First-principles data

According to r2SCAN, Ca3NiPd (P21/m, monoclinic) has an unsigned quadrupole coupling constant (QCC) of Pd of 40.8 MHz and a highest NQR transition frequency for Pd of 11.9 MHz.

According to r2SCAN, RbAlSiO4 (Pna21) has an unsigned quadrupole coupling constant (QCC) of Al of 0.933 MHz, a highest NQR transition frequency for Al of 0.248 MHz, an electric field gradient V_zz at Si of -0.27 ×10²¹ V/m² and a quadrupole asymmetry parameter for silicon of 0.53.

At the r2SCAN level, SrCu2In2 (C2/m, monoclinic) shows an unsigned quadrupole coupling constant (QCC) of Cu of 26.6 MHz, a highest NQR transition frequency for Cu of 13.4 MHz, an electric field gradient V_zz at In of -14.7 ×10²¹ V/m², a quadrupole asymmetry parameter for indium of 0.43, an unsigned quadrupole coupling constant (QCC) of In of 275 MHz and a highest NQR transition frequency for In of 45.2 MHz.

At the r2SCAN level, ThSi2-type BaGe2 shows an unsigned quadrupole coupling constant (QCC) of Ge of 58.3 MHz and a highest NQR transition frequency for Ge of 9.10 MHz.

According to r2SCAN, Ca2Ag3GaSn4 (P-4m2, tetragonal) has an unsigned quadrupole coupling constant (QCC) of Ga of 13.6 MHz and a highest NQR transition frequency for Ga of 6.82 MHz.

According to r2SCAN, CaBiO(CO3)F (Pcca, orthorhombic) has an unsigned quadrupole coupling constant (QCC) of Bi of 285 MHz, a highest NQR transition frequency for Bi of 47.4 MHz, an electric field gradient V_zz at C of 4.30 ×10²¹ V/m², a quadrupole asymmetry parameter for carbon of 0.24, an electric field gradient V_zz at F of 1.18 ×10²¹ V/m² and a quadrupole asymmetry parameter for fluorine of 0.19.

According to r²SCAN+rVV10, C12H21NO (P21, monoclinic) has an unsigned quadrupole coupling constant (QCC) of N of 5.06 MHz and a highest NQR transition frequency for N of 3.84 MHz.

According to r2SCAN, SrMg2RhGa (P4/mmm, tetragonal) has an unsigned quadrupole coupling constant (QCC) of Ga of 74.3 MHz and a highest NQR transition frequency for Ga of 37.2 MHz.

According to r2SCAN, MgHf2MnIr2Al2 (P-4m2, tetragonal) has an unsigned quadrupole coupling constant (QCC) of Hf of 343 MHz, a highest NQR transition frequency for Hf of 69.2 MHz, an electric field gradient V_zz at Mn of 0.08 ×10²¹ V/m², a quadrupole asymmetry parameter for manganese of 0.00, an unsigned quadrupole coupling constant (QCC) of Mn of 0.600 MHz and a highest NQR transition frequency for Mn of 0.180 MHz.

At the r2SCAN level, Rh14CuZn (P4/mmm, tetragonal) shows an unsigned quadrupole coupling constant (QCC) of Zn of 1.37 MHz and a highest NQR transition frequency for Zn of 0.411 MHz.

According to r2SCAN, SrMgCu2H6 (C2/c) has an unsigned quadrupole coupling constant (QCC) of Mg of 7.44 MHz, a highest NQR transition frequency for Mg of 2.17 MHz, an electric field gradient V_zz at Cu of 2.64 ×10²¹ V/m², a quadrupole asymmetry parameter for copper of 0.69, an unsigned quadrupole coupling constant (QCC) of Cu of 14.1 MHz and a highest NQR transition frequency for Cu of 7.57 MHz.

At the r2SCAN level, BaAlGeF (P4/nmm, tetragonal) shows an unsigned quadrupole coupling constant (QCC) of Al of 1.02 MHz, a highest NQR transition frequency for Al of 0.305 MHz, an electric field gradient V_zz at Ge of -3.06 ×10²¹ V/m², a quadrupole asymmetry parameter for germanium of 0.00, an unsigned quadrupole coupling constant (QCC) of Ge of 14.5 MHz and a highest NQR transition frequency for Ge of 2.42 MHz.

At the r2SCAN level, Hf3Ti2Ge3 (P63/mcm, hexagonal) shows an unsigned quadrupole coupling constant (QCC) of Ti of 6.36 MHz, a highest NQR transition frequency for Ti of 1.36 MHz, an electric field gradient V_zz at Ge of 7.40 ×10²¹ V/m², a quadrupole asymmetry parameter for germanium of 0.20, an unsigned quadrupole coupling constant (QCC) of Ge of 35.1 MHz and a highest NQR transition frequency for Ge of 5.82 MHz.

At the r2SCAN level, Cu2PdGe (I-4m2) shows an unsigned quadrupole coupling constant (QCC) of Ge of 6.35 MHz and a highest NQR transition frequency for Ge of 1.06 MHz.

According to r2SCAN, MnCoRh2 (P4/mmm, tetragonal) has an unsigned quadrupole coupling constant (QCC) of Co of 14.7 MHz, a highest NQR transition frequency for Co of 3.14 MHz, an electric field gradient V_zz at Rh of 1.51 ×10²¹ V/m² and a quadrupole asymmetry parameter for rhodium of 0.22.

According to r2SCAN, La2MgPd3P4 (P-4m2, tetragonal) has an unsigned quadrupole coupling constant (QCC) of Mg of 0.276 MHz and a highest NQR transition frequency for Mg of 0.083 MHz.